Computed values

[PET-OMat-S (machine-learned potential)] LaNiBi in F-43m, (110) surface, 11.7 Å film: surface energy σ = 0.81 J/m2
[hybrid DFT (HSE06)] Sn3Pb4S4Se3 in Cm, No. 8, S-site Sb (Sb_S) (site 3 of 4), 1 out of 12 (remark: doubtful: it includes the strain energy of another functional's geometry): substitution energy = 1.61 eV
[SevenNet-0 (machine-learned potential)] AlInNSb in P3m1, No. 156, neutral vacant N site (Va_N) (next to 1 Al), 32-atom cell, chemical potentials of the pure elements: defect formation energy = 0.66 eV
[PET-OMat-S (machine-learned potential)] SnAg2BeTeS3 in P1, No. 1: volume per atom = 23.7 Å³ per atom
[DFT (r2SCAN)] NiVSrAs2 in I-4m2, No. 119: mean density of states in a window of roughly ±0.4 eV centred on EF = 0.484 states/eV per atom, spin polarization near the Fermi level = 40.38 %, maximum atom-resolved spin moment = 1.546 μ_B
[MS-PBEl] InPd3 in P6_3/mmc, No. 194, (0001) surface plane, 20.4 Å thick (remark: doubtful: it includes the strain energy of another functional's geometry): surface energy σ = 1.24 J/m2
[hybrid DFT (HSE06)] GaAlCs2C4O12 in P-1, No. 2: mass density = 3.703 g/cc, mean nearest-neighbor separation = 1.521 Å, a-axis length = 4.765 Å, length of lattice vector b = 7.392 Å, lattice constant c = 8.262 Å, avg. distance from Al to its 6 NNs = 1.904 Å
[hybrid DFT (HSE06)] ordered Sn0.5Ge0.5O2 in Pmmm, No. 47: calculated band-gap energy = 2.80 eV
[HSE06@PBE] Pb4SSe2Te in C2/m, No. 12, (0 0 1) surface plane, 14.2 Å thick: CBM depth below vacuum = 3.99 eV
[r²SCAN+D3(BJ)-ATM] ZnPtSc in Cmcm, No. 63, neutral B interstitial (B_i), simulation box of 36 atoms: mean density of states in a window of roughly ±0.4 eV centred on EF = 0.461 states/eV per atom
[hybrid DFT (HSE06)] Mg4IrRhGe2 in P-6m2 (remark: doubtful: it includes the strain energy of another functional's geometry): formation energy = -0.59 eV per atom
[hybrid DFT (HSE06)] AgY3Mg2 in P4/mmm, No. 123: calculated band-gap energy = 0.00 eV
[DFT (r2SCAN)] AgCuIn2Bi2 in F222, (110) surface, 9.7 Å film: mean density of states in a window of roughly ±0.2 eV centred on EF = 0.436 states/eV per atom
[DFT-PBEsol] Mn2ZrB2 in I4/mmm, No. 139, neutral vacant Zr site (Va_Zr), 25-atom cell, chemical potentials of the pure elements: defect formation energy = 5.79 eV
[r²SCAN+rVV10] MnScCsBr6 in P312, No. 149: maximum atom-resolved spin moment = 4.621 μ_B
[DFT (LDA)] ZrSeTe in P6_3mc, No. 186, 2D form, 1L (remark: doubtful: it includes the strain energy of another functional's geometry): formation energy = -1.08 eV per atom